r2SCAN+rVV10 predicts that the band of the symmetric In-O stretch of OH bonded to In (mixed with the bend of OH bonded to In and Si; one mode per cell) at the reacting site before the step In-O-H* + HfCl4 → In-O-HfCl3* + HCl (earlier: InMe3 binds at O-H and loses Me as CH4, then H2O replaces the grafted group's Me with OH, releasing CH4 (twice)) on SiO2(101) (α-cristobalite, 4.9 single silanols/nm²) (1.6 nm² cell) has a d_avg of the bonds involved in the stretching mode of 2.015 angstrom and a Cartesian spring constant between the bonded atoms along the internuclear axis of 14.6 eV/Å².

PBE0-D3(BJ)/SMD//B3LYP-D4 gives the Si(NH2)3-NH2 + H3O⁺ acid hydrolysis reaction in water (Si–N cleavage, silicon nitride cluster model) (no further explicit waters, etchant at 1 mol/L, associative path) (remark: this method missed its lab check; the change with temperature is unreliable; with so few waters the barrier may be far off; ωB97M-V's Si-N barriers are far below those from measured etch rates) a per-bond log10 TST rate (rate in s⁻¹) for 1 M etchant at T = 80 °C of 3.8 and a per-bond log10 TST rate (rate in s⁻¹) for 1 M etchant at T = 160 °C of 5.1.

r2SCAN meta-GGA gives a vacant arsenic site near the boundary between the Al2O3 overlayer and gallium-terminated GaAs(001) (1.7 Å into the GaAs from interface 1, the upper cation-terminated (001) face of GaAs against Al2O3) (remark: one site in one model; shallow levels aren't counted; the defect moves or rebonds away from this site; includes a wider rearrangement of the stack; a lower state of another sort isn't counted) an energetically favoured charge state with EF at the top of the GaAs valence band of 1 e and a thermodynamically stable charge state at EF = E_CBM in GaAs of -3 e.

harmonic transition-state theory on rev-vdW-DF2 gives the reaction HCOOH* → CHOH* + O* on Ru(0001) precovered with 1.3 dmbd per nm² (1.59 nm² cell, dmbd: 2,3-dimethylbutadiene) (remark: this method missed its lab check on clean surfaces' barriers) a log10 k_fwd (s⁻¹) at 200 °C of 5.3, a log10 k_fwd (s⁻¹) at 300 °C of 6.5 and a log10 k_fwd (s⁻¹) at 400 °C of 7.4.

r2SCAN on r2SCAN+rVV10 geometries gives a C atom (in C3H9Si; bonded to 3 H and Si; one of 2 alike) of reacted SiMe3(OMe) (split into C3H9Si (on Si and Ti) and CH3O (on Ti)) on bare C54-TiSi2(001) (coverage 0.64 per nm²) (remark: the thin slab distorts; the surface is metastable, as it has a lower form; other products may be lower) a Bader effective charge of carbon in the ground state of -0.74 e, a Bader charge on C in the core-hole state, including the charge of the hole of -1.40 e, a screening electrons gained by the adsorbate with the core hole (Bader count, which overstates charge transfer) of 0.57 and a range of initial-state C 1s core-level shifts among like atoms (max − min) of 0.16 eV.

RPBE predicts that a regular Al-Sn bond near the interface of amorphous Al2O3 on SnO(001) (0.7 Å into the SnO from interface 1, total charge 0, reaction: Al-Sn + HCl → Al-Cl + H-Sn) (remark: one path at one site in one model; not checked against measurements) has an initial-state energy relative to the isolated neutral site and gas-phase HCl of 0.96 eV, a transition-state energy relative to the isolated neutral site and gas-phase HCl of 1.97 eV and a final-state energy, EFS, with the bare neutral site and HCl in the gas phase as the energy zero of 1.66 eV.

PBEsol ΔSCF on r2SCAN+rVV10 geometries gives an F atom (bonded to Al of the surface; the higher in binding energy of 2 such) of reacted MoF6 (split into F4Mo (on Al and N) and 2 × F (on Al)) on bare, unpassivated (10-10) AlN (coverage 1.08 per nm²) (remark: its lab check passed, but had no case like this; other products may be lower) a F 1s binding energy (referenced to the vacuum level of the adsorbate-free surface, calibrated to one measured line) of 689.24 eV.

r2SCAN meta-GGA gives nickel on the nitrogen site (Ni_N) in NTa (P-62m) (rich limits set by the pure elements or spontaneous vacancies, ignoring other compounds) (remark: not checked against measurements; may not be converged with the cell's size) a defect formation energy of dissolved Ni, Ta-rich chemical potentials, bulk Ni reference of 3.80 eV and a defect formation energy of dissolved Ni, N-rich chemical potentials, bulk Ni reference of 6.50 eV.